Relaxed structures from a DFT study of interstitial Ti at the perfect 60° dislocation in Si (Fd-3m)

They can include metastable forms and reference structures, such as a clean host or a free molecule. Learned potentials proposed many of the starting structures, and made any amorphous part.

The defect in the dipole's cell (Si576Ti), relaxed in r2SCAN:
577
Lattice="18.2425 -18.9558 -1.0481 21.6862 18.9558 0.6063 0 0 15.3992" pbc="T T T"
Si 23.816 -0.402 -0.189
Si 25.957 0.442 -0.205
Si 17.607 -2.758 -0.061
Si 19.832 -16.198 0.012
Si 22.113 -15.399 0.023
Si 20.037 -6.721 0.05
Si 22.247 -5.924 0.047
Si 15.461 -3.596 0.007
Si 22.086 -3.559 -0.036
Si 24.292 -2.74 -0.019
Si 15.495 -15.429 0.07
Si 15.641 -13.079 0.138
Si 22.275 -13.031 0.072
Si 24.546 -12.267 0.111
Si 17.845 -12.247 0.09
Si 17.885 -9.888 0.107
Si 24.588 -9.873 0.107
Si 20.095 -9.083 0.082
Si 13.491 -6.833 0.146
Si 26.831 -6.646 0.118
Si 15.631 -5.948 0.087
Si 29.083 -3.305 0.117
Si 11.29 -3.18 0.141
Si 13.535 -9.15 0.176
Si 26.843 -9.072 0.164
Si 29.083 -5.755 0.179
Si 11.337 -9.881 0.345
Si 10.886 -0.932 0.33
Si 31.529 -2.628 0.36
Si 9.12 -6.144 0.483
Si 38.808 -0.422 0.518
Si 32.246 -0.326 0.462
Si 34.519 0.402 0.523
Si 6.907 -6.787 0.606
Si 9.136 -3.858 0.588
Si 34.964 2.735 0.735
Si 4.989 -2.748 0.758
Si 30.801 3.84 0.901
Si 33.026 6.77 0.883
Si 5.434 -0.411 0.971
Si 7.707 0.311 1.038
Si 1.154 0.416 0.976
Si 30.812 6.125 1.005
Si 29.056 0.901 1.141
Si 8.399 2.621 1.133
Si 28.593 9.862 1.144
Si 28.647 3.149 1.333
Si 10.838 3.293 1.341
Si 10.836 5.747 1.294
Si 26.437 6.81 1.337
Si 13.077 9.07 1.309
Si 26.394 9.129 1.309
Si 17.67 5.915 1.432
Si 24.292 5.935 1.394
Si 13.087 6.642 1.357
Si 19.882 6.711 1.431
Si 19.83 9.075 1.402
Si 15.335 9.864 1.373
Si 22.043 9.877 1.377
Si 22.09 12.237 1.397
Si 15.382 12.258 1.372
Si 17.658 13.023 1.413
Si 24.298 13.062 1.351
Si 24.458 15.415 1.423
Si 15.614 2.73 1.493
Si 22.302 2.749 1.54
Si 17.822 3.55 1.512
Si 24.453 3.582 1.472
Si 17.844 15.391 1.475
Si 20.126 16.192 1.482
Si 13.965 -0.455 1.673
Si 20.527 -0.411 1.721
Si 27.181 -0.294 1.741
Si 16.102 0.392 1.66
Si 22.705 0.406 1.726
Si 18.766 -15.395 1.948
Si 18.738 -3.567 1.877
Si 25.527 -3.497 1.935
Si 14.361 -2.806 1.926
Si 20.919 -2.759 1.863
Si 16.533 -16.235 1.973
Si 18.932 -13.036 2.003
Si 21.169 -12.234 1.997
Si 21.215 -9.867 2.006
Si 16.79 -9.097 2.037
Si 23.451 -9.078 2.021
Si 16.727 -6.744 2.012
Si 23.409 -6.699 1.982
Si 18.91 -5.927 1.966
Si 25.642 -5.882 2.019
Si 12.352 -3.909 2.047
Si 27.771 -2.609 1.985
Si 14.578 -12.262 2.07
Si 14.607 -9.926 2.097
Si 27.967 -9.918 2.109
Si 30.217 -6.615 2.132
Si 12.426 -6.191 2.123
Si 32.507 -5.88 2.245
Si 10.231 -9.165 2.308
Si 32.636 -3.496 2.291
Si 31.175 0.706 2.276
Si 10.222 -6.864 2.368
Si 34.986 -2.758 2.354
Si 35.515 -0.431 2.442
Si 8.12 -2.952 2.548
Si 37.78 0.385 2.459
Si 5.859 -5.968 2.555
Si 5.936 -3.64 2.65
Si 33.965 3.612 2.675
Si 10.841 -0.899 2.775
Si 31.761 2.93 2.765
Si 34.059 5.943 2.778
Si 2.193 -0.397 2.902
Si 4.479 0.407 2.939
Si 8.564 -0.67 2.958
Si 4.956 2.744 2.996
Si 29.717 6.821 2.981
Si 29.694 9.125 3.04
Si 7.3 3.467 3.06
Si 7.418 5.859 3.092
Si 27.552 6.037 3.242
Si 9.704 6.602 3.196
Si 11.953 9.907 3.218
Si 25.308 9.925 3.231
Si 12.143 2.627 3.321
Si 14.278 5.883 3.304
Si 16.513 6.695 3.344
Si 23.186 6.728 3.317
Si 16.474 9.074 3.309
Si 23.132 9.081 3.295
Si 18.713 9.862 3.327
Si 18.764 12.231 3.338
Si 25.34 12.253 3.262
Si 21.006 13.03 3.333
Si 25.556 2.797 3.413
Si 14.388 3.499 3.382
Si 21.167 3.56 3.444
Si 27.65 3.71 3.365
Si 21.001 5.918 3.362
Si 21.191 15.39 3.396
Si 23.434 16.22 3.375
Si 12.681 0.308 3.502
Si 18.983 2.751 3.458
Si 17.208 -0.421 3.626
Si 19.371 0.404 3.616
Si 23.913 -0.391 3.673
Si 26.081 0.487 3.667
Si 15.472 -3.601 3.849
Si 22.087 -3.555 3.806
Si 17.616 -2.765 3.79
Si 24.299 -2.74 3.825
Si 19.83 -16.194 3.862
Si 15.478 -15.43 3.905
Si 22.109 -15.391 3.872
Si 22.273 -13.026 3.92
Si 17.842 -12.249 3.937
Si 20.094 -9.083 3.929
Si 20.038 -6.719 3.895
Si 15.629 -5.956 3.941
Si 22.249 -5.921 3.893
Si 11.212 -3 3.857
Si 15.634 -13.076 3.974
Si 24.544 -12.264 3.958
Si 17.884 -9.889 3.955
Si 24.587 -9.872 3.955
Si 26.841 -9.073 4.014
Si 13.503 -6.874 4.05
Si 26.826 -6.649 3.967
Si 29.075 -5.758 4.028
Si 29.056 -3.309 3.984
Si 13.538 -9.184 4.055
Si 11.333 -9.907 4.199
Si 31.486 -2.637 4.192
Si 32.077 -0.31 4.211
Si 9.129 -6.099 4.321
Si 34.417 0.41 4.329
Si 6.917 -6.763 4.448
Si 9.128 -3.8 4.414
Si 38.813 -0.428 4.371
Si 5.015 -2.748 4.622
Si 34.937 2.734 4.564
Si 33.016 6.74 4.739
Si 1.138 0.422 4.82
Si 30.814 3.774 4.775
Si 5.537 -0.423 4.859
Si 30.804 6.074 4.867
Si 7.879 0.29 4.975
Si 8.433 2.627 4.993
Si 28.597 9.883 4.988
Si 10.842 5.751 5.149
Si 26.43 6.837 5.139
Si 26.394 9.152 5.133
Si 10.853 3.301 5.199
Si 24.292 5.944 5.238
Si 13.091 6.642 5.21
Si 13.078 9.068 5.166
Si 15.335 9.862 5.227
Si 22.043 9.877 5.228
Si 22.092 12.237 5.248
Si 15.382 12.253 5.225
Si 24.303 13.06 5.211
Si 15.603 2.728 5.34
Si 28.728 2.966 5.317
Si 24.441 3.592 5.321
Si 17.666 5.911 5.283
Si 19.88 6.707 5.283
Si 19.83 9.073 5.253
Si 17.656 13.019 5.268
Si 17.836 15.386 5.319
Si 24.475 15.416 5.282
Si 20.118 16.189 5.328
Si 22.293 2.755 5.381
Si 17.818 3.543 5.363
Si 13.833 -0.502 5.496
Si 20.533 -0.412 5.549
Si 15.999 0.379 5.495
Si 22.695 0.412 5.537
Si 18.737 -3.572 5.726
Si 20.915 -2.76 5.705
Si 27.229 -0.322 5.662
Si 16.521 -16.227 5.815
Si 18.76 -15.396 5.796
Si 21.166 -12.238 5.848
Si 23.401 -6.707 5.832
Si 18.916 -5.929 5.815
Si 12.282 -3.741 5.81
Si 25.504 -3.514 5.782
Si 14.366 -2.81 5.763
Si 18.929 -13.037 5.853
Si 14.596 -12.277 5.925
Si 21.21 -9.871 5.855
Si 16.794 -9.095 5.887
Si 23.447 -9.086 5.871
Si 16.734 -6.741 5.861
Si 12.378 -6.066 5.939
Si 25.633 -5.894 5.871
Si 27.738 -2.639 5.856
Si 14.624 -9.951 5.956
Si 27.964 -9.916 5.96
Si 30.203 -6.605 5.989
Si 10.234 -9.15 6.148
Si 32.499 -5.885 6.097
Si 32.656 -3.5 6.096
Si 10.213 -6.846 6.207
Si 34.995 -2.746 6.2
Si 31.391 0.631 6.234
Si 35.475 -0.411 6.255
Si 37.761 0.394 6.291
Si 5.876 -5.961 6.409
Si 8.18 -2.952 6.422
Si 29.105 0.848 6.367
Si 5.977 -3.63 6.514
Si 34.013 3.62 6.537
Si 31.829 2.916 6.634
Si 34.075 5.946 6.631
Si 2.178 -0.393 6.727
Si 4.442 0.419 6.746
Si 4.957 2.75 6.835
Si 29.709 6.835 6.82
Si 8.764 -0.727 6.916
Si 7.3 3.482 6.9
Si 7.416 5.868 6.937
Si 29.697 9.138 6.881
Si 9.703 6.608 7.045
Si 27.588 3.851 7.143
Si 27.51 6.142 7.067
Si 23.137 9.083 7.146
Si 11.949 9.914 7.071
Si 25.323 9.904 7.088
Si 25.357 12.242 7.116
Si 12.146 2.595 7.18
Si 25.548 2.801 7.248
Si 14.385 3.487 7.236
Si 14.275 5.873 7.157
Si 21.009 5.916 7.213
Si 16.51 6.689 7.195
Si 23.194 6.73 7.169
Si 16.473 9.069 7.16
Si 18.711 9.858 7.177
Si 18.764 12.225 7.188
Si 21.004 13.026 7.182
Si 21.191 15.385 7.234
Si 23.424 16.225 7.212
Si 18.987 2.749 7.309
Si 21.172 3.556 7.297
Si 17.207 -0.417 7.442
Si 12.744 0.28 7.425
Si 19.384 0.402 7.448
Si 23.795 -0.401 7.504
Si 25.93 0.456 7.476
Si 17.611 -2.76 7.635
Si 19.836 -16.197 7.708
Si 22.114 -15.399 7.721
Si 20.033 -6.722 7.747
Si 22.241 -5.927 7.742
Si 15.463 -3.598 7.705
Si 22.061 -3.564 7.651
Si 24.258 -2.743 7.657
Si 15.513 -15.411 7.771
Si 15.648 -13.067 7.837
Si 22.273 -13.033 7.77
Si 24.543 -12.272 7.81
Si 17.851 -12.24 7.789
Si 17.886 -9.885 7.806
Si 24.582 -9.881 7.806
Si 20.095 -9.083 7.78
Si 13.49 -6.837 7.845
Si 26.817 -6.663 7.817
Si 15.63 -5.951 7.786
Si 28.963 -3.322 7.85
Si 11.29 -3.181 7.842
Si 13.533 -9.155 7.875
Si 26.833 -9.083 7.866
Si 29.052 -5.756 7.889
Si 11.334 -9.889 8.043
Si 10.886 -0.932 8.03
Si 31.706 -2.621 8.065
Si 9.12 -6.144 8.182
Si 38.819 -0.422 8.206
Si 32.33 -0.3 8.154
Si 34.572 0.449 8.236
Si 6.906 -6.788 8.305
Si 9.136 -3.858 8.288
Si 34.985 2.768 8.437
Si 4.986 -2.746 8.456
Si 30.802 3.813 8.59
Si 33.023 6.759 8.58
Si 5.433 -0.41 8.669
Si 7.706 0.312 8.737
Si 1.159 0.418 8.67
Si 30.809 6.106 8.705
Si 29.049 0.829 8.805
Si 8.399 2.621 8.832
Si 28.593 9.861 8.842
Si 28.661 3.098 9.048
Si 10.837 3.292 9.04
Si 10.836 5.746 8.994
Si 26.438 6.804 9.035
Si 13.078 9.065 9.012
Si 26.395 9.125 9.007
Si 24.297 13.065 9.049
Si 17.67 5.914 9.131
Si 24.291 5.935 9.094
Si 13.087 6.639 9.058
Si 19.882 6.71 9.13
Si 19.83 9.073 9.101
Si 15.335 9.863 9.074
Si 22.042 9.877 9.077
Si 22.09 12.237 9.096
Si 15.385 12.257 9.076
Si 17.661 13.023 9.115
Si 24.454 15.418 9.119
Si 15.614 2.728 9.193
Si 22.3 2.749 9.239
Si 17.823 3.548 9.212
Si 24.451 3.584 9.172
Si 17.862 15.39 9.157
Si 20.138 16.192 9.17
Si 13.966 -0.456 9.373
Si 20.523 -0.411 9.421
Si 27.122 -0.3 9.428
Si 16.104 0.39 9.36
Si 22.7 0.407 9.427
Si 18.78 -15.389 9.646
Si 18.736 -3.567 9.577
Si 25.406 -3.531 9.634
Si 14.364 -2.807 9.625
Si 20.917 -2.759 9.564
Si 27.591 -2.641 9.637
Si 16.553 -16.224 9.67
Si 18.937 -13.031 9.702
Si 21.171 -12.235 9.697
Si 21.211 -9.869 9.705
Si 16.789 -9.097 9.737
Si 23.446 -9.085 9.721
Si 16.726 -6.744 9.711
Si 23.393 -6.708 9.681
Si 18.909 -5.927 9.666
Si 25.625 -5.905 9.718
Si 12.354 -3.91 9.746
Si 14.577 -12.263 9.77
Si 14.605 -9.926 9.797
Si 27.966 -9.92 9.808
Si 30.214 -6.607 9.826
Si 12.427 -6.192 9.823
Si 32.513 -5.874 9.945
Si 10.231 -9.168 10.006
Si 32.797 -3.501 9.996
Ti 30.305 -1.824 9.954
Si 31.207 0.711 9.978
Si 10.222 -6.867 10.067
Si 35.078 -2.737 10.054
Si 35.575 -0.41 10.137
Si 8.118 -2.952 10.248
Si 37.821 0.395 10.155
Si 5.858 -5.966 10.253
Si 5.932 -3.638 10.348
Si 33.967 3.611 10.382
Si 10.84 -0.9 10.475
Si 31.748 2.951 10.487
Si 34.053 5.944 10.48
Si 2.194 -0.396 10.6
Si 4.479 0.408 10.638
Si 8.562 -0.669 10.658
Si 4.957 2.744 10.695
Si 29.716 6.816 10.677
Si 29.694 9.121 10.737
Si 7.3 3.467 10.759
Si 7.417 5.858 10.792
Si 27.554 6.025 10.936
Si 9.704 6.602 10.895
Si 11.954 9.913 10.916
Si 25.306 9.928 10.926
Si 12.143 2.626 11.021
Si 14.279 5.88 11.004
Si 16.514 6.693 11.044
Si 23.186 6.727 11.018
Si 16.475 9.073 11.008
Si 23.131 9.081 10.995
Si 18.714 9.86 11.026
Si 18.768 12.229 11.037
Si 25.339 12.256 10.96
Si 21.008 13.03 11.032
Si 25.552 2.793 11.112
Si 14.389 3.497 11.082
Si 21.167 3.559 11.145
Si 27.652 3.693 11.068
Si 21.001 5.917 11.062
Si 21.193 15.39 11.092
Si 23.433 16.222 11.074
Si 12.681 0.307 11.201
Si 18.984 2.75 11.159
Si 17.21 -0.421 11.328
Si 19.373 0.403 11.319
Si 23.906 -0.391 11.377
Si 26.077 0.484 11.38
Si 22.068 -3.555 11.518
Si 17.619 -2.765 11.494
Si 19.835 -16.193 11.563
Si 15.508 -15.406 11.602
Si 22.11 -15.392 11.572
Si 22.271 -13.029 11.62
Si 17.852 -12.24 11.636
Si 20.097 -9.08 11.629
Si 20.036 -6.717 11.596
Si 15.631 -5.955 11.642
Si 22.247 -5.921 11.596
Si 15.475 -3.601 11.551
Si 28.935 -3.336 11.588
Si 11.212 -3.001 11.555
Si 24.274 -2.74 11.554
Si 15.646 -13.06 11.675
Si 24.54 -12.269 11.658
Si 17.887 -9.883 11.655
Si 24.58 -9.88 11.654
Si 26.83 -9.086 11.712
Si 13.504 -6.873 11.75
Si 26.81 -6.669 11.666
Si 29.042 -5.77 11.706
Si 13.539 -9.183 11.755
Si 11.333 -9.905 11.9
Si 31.765 -2.567 11.914
Si 9.129 -6.099 12.019
Si 32.229 -0.266 11.959
Si 34.513 0.466 12.022
Si 6.916 -6.762 12.145
Si 9.128 -3.8 12.112
Si 38.827 -0.427 12.075
Si 5.011 -2.748 12.322
Si 34.975 2.774 12.273
Si 33.016 6.742 12.443
Si 1.146 0.424 12.522
Si 30.799 3.785 12.497
Si 5.534 -0.423 12.559
Si 30.802 6.085 12.569
Si 7.877 0.29 12.675
Si 8.431 2.627 12.693
Si 28.596 9.884 12.685
Si 10.842 5.751 12.848
Si 26.427 6.842 12.827
Si 26.392 9.155 12.825
Si 10.852 3.3 12.899
Si 24.293 5.94 12.938
Si 13.09 6.642 12.908
Si 13.079 9.068 12.861
Si 15.336 9.862 12.924
Si 22.043 9.877 12.928
Si 22.092 12.238 12.948
Si 15.387 12.254 12.923
Si 24.303 13.061 12.911
Si 15.603 2.728 13.041
Si 28.716 2.969 13.03
Si 24.444 3.585 13.027
Si 17.667 5.911 12.983
Si 19.881 6.708 12.984
Si 19.83 9.073 12.952
Si 17.661 13.019 12.964
Si 17.863 15.382 13.031
Si 24.471 15.417 12.983
Si 20.135 16.191 13.033
Si 22.294 2.754 13.082
Si 17.819 3.543 13.063
Si 13.833 -0.501 13.196
Si 15.999 0.38 13.195
Si 22.702 0.412 13.247
Si 20.537 -0.412 13.254
Si 18.738 -3.57 13.435
Si 20.916 -2.759 13.422
Si 27.244 -0.322 13.363
Si 16.525 -16.226 13.516
Si 18.763 -15.396 13.497
Si 21.167 -12.237 13.548
Si 23.402 -6.705 13.534
Si 18.917 -5.928 13.518
Si 12.282 -3.74 13.509
Si 25.515 -3.511 13.495
Si 14.366 -2.809 13.463
Si 27.757 -2.642 13.523
Si 18.93 -13.036 13.554
Si 14.599 -12.273 13.626
Si 21.211 -9.87 13.556
Si 16.796 -9.093 13.589
Si 23.448 -9.084 13.571
Si 16.735 -6.74 13.563
Si 12.379 -6.064 13.639
Si 25.635 -5.893 13.571
Si 14.625 -9.948 13.657
Si 27.965 -9.915 13.656
Si 30.203 -6.601 13.668
Si 10.235 -9.147 13.848
Si 32.5 -5.881 13.785
Si 10.213 -6.844 13.906
Si 32.678 -3.496 13.872
Si 35.008 -2.754 13.901
Si 31.397 0.651 13.939
Si 35.488 -0.417 13.962
Si 37.77 0.394 13.992
Si 5.876 -5.962 14.109
Si 8.179 -2.952 14.121
Si 29.109 0.862 14.087
Si 5.976 -3.631 14.213
Si 34.016 3.627 14.243
Si 31.829 2.934 14.347
Si 34.078 5.952 14.336
Si 2.177 -0.394 14.432
Si 4.442 0.419 14.449
Si 4.957 2.75 14.537
Si 29.706 6.845 14.521
Si 8.764 -0.727 14.615
Si 7.3 3.482 14.601
Si 7.416 5.868 14.637
Si 29.697 9.146 14.579
Si 9.704 6.608 14.744
Si 27.571 3.882 14.836
Si 27.502 6.165 14.759
Si 23.137 9.083 14.845
Si 11.95 9.917 14.761
Si 25.324 9.903 14.785
Si 25.357 12.242 14.815
Si 12.145 2.596 14.879
Si 14.384 3.488 14.935
Si 14.275 5.874 14.855
Si 21.01 5.916 14.913
Si 16.51 6.69 14.894
Si 23.195 6.729 14.868
Si 16.473 9.07 14.858
Si 18.712 9.858 14.876
Si 18.764 12.226 14.887
Si 21.004 13.026 14.883
Si 21.191 15.386 14.946
Si 23.424 16.224 14.919
Si 18.988 2.75 15.009
Si 25.555 2.791 14.953
Si 21.173 3.556 14.998
Si 17.208 -0.416 15.143
Si 12.743 0.281 15.124
Si 19.385 0.403 15.15
